Calculated properties

Crystal; Symmetry; System; Method; Remark; Result
tetragonal hafnia; -; Er atom occupying a Hf lattice site (Er_Hf); DD-RSH-CAM; "set by a bond between the host's own atoms, which hardly bind the guest; this method missed its lab check; 4f levels left out"; "charge-state transition level (+/-) referenced to the VBM 2.16 eV; charge-state transition level (+/-) under the CBM 5.19 eV"
diamond (carbon); -; interstitial Zn (Zn_i); DD-RSH-CAM; "a lower state may be missing; this method missed its lab check"; "charge-state transition level (2+/0) referenced to the VBM 1.80 eV; charge-state transition level (2+/0) under the CBM 3.76 eV"
CdI2-type hafnium disulfide; -; K atom occupying a Hf lattice site (K_Hf); DD-RSH-CAM; -; "charge-state transition level (+/-) referenced to the VBM 0.87 eV; charge-state transition level (+/-) under the CBM 1.19 eV"
ordered Hf0.5Zr0.5O2; Pc, monoclinic; Sc-Y pair (Sc_Hf–Y_Zr), an ordered alloy, in its lowest form at each charge; hybrid DFT (HSE06); "the pair may not be bound; not checked against measurements"; "charge-state transition level (0/2-) referenced to the VBM 1.07 eV; ∂(ε(0/-2) − E_VBM)/∂P -9 meV/GPa; pressure coefficient of EC − ε(0/-2) 20 meV/GPa"
ordered Mg0.5Zn0.5O; Pmc2_1, orthorhombic; Rh atom occupying a Zn lattice site (Rh_Zn), an ordered alloy; hybrid DFT (HSE06); "less sure for a partly filled d or f shell; the host's gap may be too narrow"; "charge-state transition level (2+/+) referenced to the VBM 0.92 eV; charge-state transition level (2+/+) under the CBM 2.95 eV; charge-state transition level (+/0) referenced to the VBM 2.05 eV; charge-state transition level (+/0) under the CBM 1.82 eV"
ordered Ga0.75Al0.25P; P-43m, cubic; C atom occupying an Al lattice site (C_Al), an ordered alloy; G0W0 from r²SCAN + r²SCAN relaxation energies; "a charge may not be stable; not converged with the cell's size; not checked against measurements"; "charge-state transition level (+/0) referenced to the VBM 1.64 eV; charge-state transition level (0/-) referenced to the VBM 1.63 eV"
theta-aluminum oxide; C2/m, monoclinic; Hf atom occupying an Al lattice site (Hf_Al), on the Al site with 6 O neighbours at a mean 1.93 Å, net spin 0 μB at charge +1 and 1 μB at charge 0; DD-r²SCAN; -; "charge-state transition level (+/0) referenced to the VBM 6.85 eV; charge-state transition level (+/0) under the CBM 1.80 eV"
WSe2 (2H, freestanding monolayer, 4% biaxial tension) with F in place of one Se atom; -; -; rev-vdW-DF2; such values missed their lab check; "charge-state transition level (+/0) referenced to the VBM 0.49 eV; charge-state transition level (+/0) under the CBM 0.60 eV; ε(+1/0) vs. vacuum -4.93 eV"
Al7BN8; Cm, monoclinic; Ag atom occupying an Al lattice site (Ag_Al), an ordered alloy, on the 4b site with 4 N neighbours at a mean 1.90 Å; r²SCAN with HSE06 band edges; "less sure for a partly filled d or f shell; an unsure finite-size correction; may be too deep; the host's gap may be too narrow"; "charge-state transition level (3+/2+) referenced to the VBM 0.53 eV; charge-state transition level (3+/2+) under the CBM 4.56 eV"
Ta on S's site in free-standing monolayer 2H-WS2; -; -; hybrid DFT (HSE06); such values missed their lab check; "charge-state transition level (+/0) referenced to the VBM 1.16 eV; charge-state transition level (+/0) under the CBM 1.20 eV; ε(+1/0) vs. vacuum -4.96 eV; charge-state transition level (0/-) referenced to the VBM 2.57 eV; charge-state transition level (0/-) under the CBM -0.21 eV; ε(0/-1) vs. vacuum -3.55 eV"
Zn2SnO4; P4122; Ir on Zn's site, on the 4a site with 6 O neighbours at a mean 2.13 Å; r²SCAN with HSE06 band edges; "spin-orbit coupling matters here, and is left out; less sure for a partly filled d or f shell; the host's gap may be too narrow"; "charge-state transition level (2+/+) referenced to the VBM 1.50 eV; charge-state transition level (2+/+) under the CBM 1.77 eV"
silicon-I; -; S–vacancy pair (S_Si–V_Si), in its lowest form at each charge; DD-r²SCAN; the spin is unsure; "charge-state transition level (+/0) referenced to the VBM 0.58 eV; ∂(ε(+1/0) − E_VBM)/∂P -47 meV/GPa; pressure coefficient of EC − ε(+1/0) 30 meV/GPa"